## 3R-WS2 in R3m, +2.4% biaxial strain in the (0001) plane, other dimensions held
r²SCAN+D3(BJ) results
E_strained − E_unstrained: 19.29 meV/atom
mean biaxial stress (tension positive): 6.961 GPa

## rock-salt PbSe in Fm-3m, +1% biaxial strain in the (110) plane
rev-vdW-DF2 results
E_strained − E_unstrained: 1.605 meV/atom
mean biaxial stress (tension positive): 0.912 GPa

## InGaPAs in P3m1, -0.8% biaxial strain in the (10-10) plane
r²SCAN results
E_strained − E_unstrained: 1.428 meV/atom
mean biaxial stress (tension positive): -1.189 GPa

## Rb3K3TeS2Se3 in R3, -0.75% uniaxial strain along [1-100]
PET-OMat-S (machine-learned potential) results
E_strained − E_unstrained: 0.130 meV/atom
uniaxial stress (tension positive): -0.145 GPa

## D019 GaFe3 in P63/mmc, no. 194, -1.6% biaxial strain in the (10-10) plane
PET-OMat-S (machine-learned potential) results
E_strained − E_unstrained: 4.370 meV/atom
mean biaxial stress (tension positive): -3.769 GPa

## Ca3BaGe8 in R32, no. 155, -4.5% uniaxial strain along [0001]
GGA-PBEsol results
E_strained − E_unstrained: 13.18 meV/atom
uniaxial stress (tension positive): -3.955 GPa

## rock salt ScN, +1.5% uniaxial strain along [111]
PET-MAD-S 1.6 (machine-learned potential) results
E_strained − E_unstrained: 3.173 meV/atom
uniaxial stress (tension positive): 6.024 GPa

## CdO in Fm-3m, +2.4% biaxial strain in the (001) plane
HSE06 results
E_strained − E_unstrained: 8.218 meV/atom
mean biaxial stress (tension positive): 3.946 GPa

## Zr4HfSe10 in P-3m1, no. 164, +3% uniaxial strain along [11-20], other dimensions held
rVV10 results
E_strained − E_unstrained: 7.458 meV/atom
uniaxial stress (tension positive): 2.973 GPa

## B4P3Sb in P3m1, +0.5% uniaxial strain along [1-100]
PBEsol+D3(BJ) results
E_strained − E_unstrained: 0.291 meV/atom
uniaxial stress (tension positive): 1.411 GPa

## Al2NP in R3m, no. 160, -1.5% biaxial strain in the (0001) plane
PET-OMat-S (machine-learned potential) results
E_strained − E_unstrained: 4.184 meV/atom
mean biaxial stress (tension positive): -3.074 GPa

## In2Y2Se5S in Cm, no. 8, -1.5% uniaxial strain along [001]
r²SCAN+D3(BJ)-ATM results
E_strained − E_unstrained: 1.186 meV/atom
uniaxial stress (tension positive): -0.882 GPa

## Si3CGe2 in I-4m2, no. 119, -1.2% uniaxial strain along [110]
PET-OMAD-S (machine-learned potential) results
E_strained − E_unstrained: 0.834 meV/atom
uniaxial stress (tension positive): -1.306 GPa

## TiPbSc2O6 in R3, no. 146, +3.6% biaxial strain in the (0001) plane, other dimensions held
MACE-MPA-0 (machine-learned potential) results
E_strained − E_unstrained: 33.97 meV/atom
mean biaxial stress (tension positive): 10.91 GPa

## ZnMgO2 in Pmmn, no. 59, +1.5% biaxial strain in the (100) plane, other dimensions held
rigid-ion Morse (force field) results
E_strained − E_unstrained: 5.344 meV/atom
mean biaxial stress (tension positive): 5.915 GPa

## Ni5Hf in Cmmm, no. 65, -3% biaxial strain in the (100) plane
r²SCAN results
E_strained − E_unstrained: 18.38 meV/atom
mean biaxial stress (tension positive): -8.927 GPa

## Ga3In3SSe5 in Cm, no. 8, +1% biaxial strain in the (001) plane
r²SCAN+D3(BJ) results
E_strained − E_unstrained: 0.939 meV/atom
mean biaxial stress (tension positive): 0.553 GPa

## Zn3BeSe4 in Pm, no. 6, +2.4% biaxial strain in the (010) plane, other dimensions held
SevenNet-l3i5 (machine-learned potential) results
E_strained − E_unstrained: 10.81 meV/atom
mean biaxial stress (tension positive): 3.100 GPa

## Ga2S2Se in Cc, no. 9, -2% biaxial strain in the (001) plane
rSCAN results
E_strained − E_unstrained: 5.158 meV/atom
mean biaxial stress (tension positive): -1.655 GPa

## MgZn4Se3Te2 in R3m, -1% biaxial strain in the (0001) plane
PET-OMat-S (machine-learned potential) results
E_strained − E_unstrained: 1.594 meV/atom
mean biaxial stress (tension positive): -0.964 GPa

## SrSnF6 in P312, +3.6% shear strain between [11-20] and [1-100]
WC results
E_strained − E_unstrained: 0.405 meV/atom
shearing stress: 0.213 GPa

## HgO in P3221, +1.6% uniaxial strain along [0001]
r²SCAN+D4 results
E_strained − E_unstrained: 0.673 meV/atom
uniaxial stress (tension positive): 0.839 GPa

## rhombohedral NbKO3 in R3m, no. 160, +0.75% uniaxial strain along [1-100]
r²SCAN results
remark: doubtful: the cells may differ in a second way, such as a distortion that only some of them made, so their differences needn't come from the stated change
E_strained − E_unstrained: 0.051 meV/atom
uniaxial stress (tension positive): 0.346 GPa

## CaBa3Te4 in Cmmm, no. 65, +2% biaxial strain in the (001) plane, other dimensions held
r²SCAN results
E_strained − E_unstrained: 7.501 meV/atom
mean biaxial stress (tension positive): 1.395 GPa

## Al2In3AsSb4 in R3m, no. 160, +1% biaxial strain in the (10-10) plane
r²SCAN results
E_strained − E_unstrained: 1.870 meV/atom
mean biaxial stress (tension positive): 0.954 GPa

## ZnHgSTe in I212121, no. 24, +1.5% uniaxial strain along [001], other dimensions held
Stillinger-Weber (force field) results
E_strained − E_unstrained: 1.650 meV/atom
uniaxial stress (tension positive): 1.327 GPa

## chalcopyrite SnZnN2, -1% uniaxial strain along [001]
r²SCAN results
E_strained − E_unstrained: 0.619 meV/atom
uniaxial stress (tension positive): -1.109 GPa

## NaRbS in P4/nmm, no. 129, -0.5% uniaxial strain along [001]
PBEsol+D3(BJ) results
E_strained − E_unstrained: 0.087 meV/atom
uniaxial stress (tension positive): -0.146 GPa

## delafossite AlCuO2 in R-3m, no. 166, -0.8% uniaxial strain along [11-20]
PET-OMat-S (machine-learned potential) results
E_strained − E_unstrained: 0.531 meV/atom
uniaxial stress (tension positive): -2.105 GPa

## BSeCl in Amm2, +1% uniaxial strain along [010]
LDA results
E_strained − E_unstrained: 0.074 meV/atom
uniaxial stress (tension positive): 0.159 GPa

## SiC in Imm2, no. 44, +1.5% biaxial strain in the (010) plane
GFN1-xTB (tight binding) results
E_strained − E_unstrained: 6.611 meV/atom
mean biaxial stress (tension positive): 5.956 GPa

## InAl4N5 in R-3m, +1.6% biaxial strain in the (0001) plane, other dimensions held
PET-OMat-S+D3(BJ) (machine-learned potential) results
E_strained − E_unstrained: 9.496 meV/atom
mean biaxial stress (tension positive): 9.760 GPa